DFT results

## Sr2TaNbO7 [Cm], -4.5% biaxial strain in the (001) plane
SevenNet-l3i5 (machine-learned potential) results
energy relative to the unstrained cell: 20.46 meV/atom
mean in-plane stress, positive in tension: -4.144 GPa

## Al$_2$PAs [P3m1, #156], +3% axial strain in the [0001] direction
GFN1-xTB (tight binding) results
energy relative to the unstrained cell: 7.133 meV/atom
uniaxial stress, positive in tension: 3.529 GPa

## monoclinic CaGe$_2$O$_5$, +2% biaxial strain parallel to (001)
r2SCAN results
energy relative to the unstrained cell: 7.287 meV/atom
mean in-plane stress, positive in tension: 4.958 GPa

## HgMgS$_2$ [P$\bar{4}$m2, #115], -3% uniaxial deformation along [100], cell otherwise fixed
PBEsol results
energy relative to the unstrained cell: 6.121 meV/atom
uniaxial stress, positive in tension: -2.742 GPa

## NbRb$_2$CsSe$_3$Te [Cm, #8], +3% axial strain in the [010] direction
PBEsol results
energy relative to the unstrained cell: 1.317 meV/atom
uniaxial stress, positive in tension: 0.345 GPa

## NaCl-type stannous selenide, +1.2% axial strain in the [110] direction
BEEF-vdW results
energy relative to the unstrained cell: 0.688 meV/atom
uniaxial stress, positive in tension: 0.652 GPa

## 4H-ZnS [P63mc], -1% uniaxial strain along [0001]
r2SCAN results
energy relative to the unstrained cell: 0.896 meV/atom
uniaxial stress, positive in tension: -1.356 GPa

## α-zirconium [P6$_3$/mmc, #194], shear strain of +4.5% between the [11$\bar{2}$0] and [0001] directions
PET-MAD-S 1.6 (machine-learned potential) results
energy relative to the unstrained cell: 3.608 meV/atom
shear stress: 1.043 GPa

## HgBaSe$_2$ [Amm2, #38], +2% uniaxial deformation along [100], cell otherwise fixed
r2SCAN results
energy relative to the unstrained cell: 2.440 meV/atom
uniaxial stress, positive in tension: 1.213 GPa

## AgCuCdSiTe4 [I-4], +1% biaxial strain in the (110) plane
SevenNet-l3i5 (machine-learned potential) results
energy relative to the unstrained cell: 1.175 meV/atom
mean in-plane stress, positive in tension: 0.622 GPa

## tetragonal barium dioxide [I4/mmm, #139], +1.5% uniaxial deformation along [001], cell otherwise fixed
r2SCAN results
energy relative to the unstrained cell: 1.518 meV/atom
uniaxial stress, positive in tension: 1.874 GPa

## 33R-SiC [R3m], +1% biaxial strain in the (11-20) plane, other dimensions held
r2SCAN results
energy relative to the unstrained cell: 3.801 meV/atom
mean in-plane stress, positive in tension: 5.782 GPa

## AlBNAs [R3m, #160], (11$\bar{2}$0) biaxial strain, ε$_∥$ = -3%, ε$_⊥$ = 0
PBEsol results
energy relative to the unstrained cell: 29.51 meV/atom
mean in-plane stress, positive in tension: -13.37 GPa

## CaF2-type nickel disilicide, (001) biaxial strain, ε$_∥$ = +2%, ε$_⊥$ = 0
GFN1-xTB (tight binding) results
energy relative to the unstrained cell: 6.792 meV/atom
mean in-plane stress, positive in tension: 3.423 GPa

## monoclinic HfO2 [P21/c], -2.4% uniaxial strain along [100]
PET-MAD-S 1.6 (machine-learned potential) results
energy relative to the unstrained cell: 4.803 meV/atom
uniaxial stress, positive in tension: -5.342 GPa

## InGaSeTe [P3m1], -1.5% biaxial strain in the (0001) plane, other dimensions held
optB88-vdW results
energy relative to the unstrained cell: 3.508 meV/atom
mean in-plane stress, positive in tension: -1.276 GPa

## Al$_3$BN$_2$P$_2$ [P$\bar{4}$m2, #115], (001) biaxial strain, ε$_∥$ = +2.4%, ε$_⊥$ = 0
r2SCAN results
energy relative to the unstrained cell: 15.88 meV/atom
mean in-plane stress, positive in tension: 7.847 GPa

## Al$_4$P$_2$AsSb [Amm2, #38], -1.5% biaxial strain parallel to (001)
PBEsol results
energy relative to the unstrained cell: 3.643 meV/atom
mean in-plane stress, positive in tension: -1.707 GPa

## GdCuOSe [P4/nmm], +0.75% uniaxial strain along [100]
MACE-MPA-0 (machine-learned potential) results
energy relative to the unstrained cell: 0.377 meV/atom
uniaxial stress, positive in tension: 0.940 GPa

## RbReCl6 [R-3], +0.5% biaxial strain in the (10-10) plane
SevenNet-0 (machine-learned potential) results
energy relative to the unstrained cell: 0.057 meV/atom
mean in-plane stress, positive in tension: 0.059 GPa

## Al$_2$Ru [Fddd, #70], -3% biaxial strain parallel to (001)
N12-SX results
energy relative to the unstrained cell: 36.80 meV/atom
mean in-plane stress, positive in tension: -15.25 GPa

## InAl$_3$S$_6$ [Cm, #8], +2% biaxial strain parallel to (001)
SCAN+rVV10 results
energy relative to the unstrained cell: 4.691 meV/atom
mean in-plane stress, positive in tension: 1.526 GPa

## BiScS$_3$ [R3c, #161], +1.6% axial strain in the [1$\bar{1}$00] direction
PBEsol results
energy relative to the unstrained cell: 1.131 meV/atom
uniaxial stress, positive in tension: 0.979 GPa

## ZrHgCu$_2$Se$_2$Te$_2$ [Fmm2, #42], +1% biaxial strain parallel to (100)
PBEsol results
energy relative to the unstrained cell: 1.327 meV/atom
mean in-plane stress, positive in tension: 0.808 GPa

## GaBNAs [P$\bar{6}$m2, #187], +1% biaxial strain parallel to (0001)
r2SCAN+rVV10 results
energy relative to the unstrained cell: 5.275 meV/atom
mean in-plane stress, positive in tension: 5.181 GPa

## Sn$_5$SSe$_3$Te [R3m, #160], -1.5% axial strain in the [0001] direction
HSE06 results
energy relative to the unstrained cell: 4.892 meV/atom
uniaxial stress, positive in tension: 0.888 GPa

## hexagonal dilithium peroxide [P6$_3$/mmc, #194], (11$\bar{2}$0) biaxial strain, ε$_∥$ = +2%, ε$_⊥$ = 0
PET-OMat-S+D3(BJ) (machine-learned potential) results
energy relative to the unstrained cell: 3.899 meV/atom
mean in-plane stress, positive in tension: 3.766 GPa

## AlSc$_6$N$_7$ [Immm, #71], (001) biaxial strain, ε$_∥$ = +1.6%, ε$_⊥$ = 0
r2SCAN results
remark: doubtful: two programs disagree under PBEsol
energy relative to the unstrained cell: 9.318 meV/atom

## AlInPAs [Pmm2, #25], -3.6% biaxial strain parallel to (010)
LDA results
energy relative to the unstrained cell: 27.73 meV/atom
mean in-plane stress, positive in tension: -5.200 GPa

## zinc-blende SiGe [F-43m], +1.5% biaxial strain in the (111) plane
PBEsol results
energy relative to the unstrained cell: 5.614 meV/atom
mean in-plane stress, positive in tension: 2.752 GPa

## YSc2InN4 [Pmmm], +2.25% biaxial strain in the (010) plane, other dimensions held
PET-OMat-S (machine-learned potential) results
energy relative to the unstrained cell: 15.40 meV/atom
mean in-plane stress, positive in tension: 8.130 GPa

## ditin trioxide [P2$_1$/c, #14], -0.75% biaxial strain parallel to (001)
PET-OMAD-S (machine-learned potential) results
energy relative to the unstrained cell: 0.935 meV/atom
mean in-plane stress, positive in tension: -1.388 GPa